Simulation summary

With r²SCAN, we obtain for Nb2Mn3Al (space group P63/mmc) a magnetic moment of 0.00 μB/atom.